DFT results

## CuO₆RuSr₂ in I4/m, tetragonal
r²SCAN results
magnetic transition temperature from mean-field theory (MFT): 108 K
Curie–Weiss temperature: 42 K

## Mn₅O₈V in C2/m, monoclinic
r²SCAN results
magnetic transition temperature from mean-field theory (MFT): 173 K
Curie–Weiss temperature: -299 K

## FeInLa₃S₇ in P6₃, hexagonal
r²SCAN results
magnetic transition temperature from mean-field theory (MFT): 198 K
Curie–Weiss temperature: -201 K
energy span of the magnon dispersion: 26 meV
max. magnon speed: 13 km/s
velocity of the slowest spin waves: 0.56 km/s

## EuCuP in P63/mmc
r2SCAN+U results
magnetic transition temperature from mean-field theory (MFT): 51 K
Curie–Weiss temperature: 51 K
energy span of the magnon dispersion: 5.9 meV
spin-wave stiffness constant D: 19 meV Å²
exchange stiffness constant Aex: 0.94 pJ/m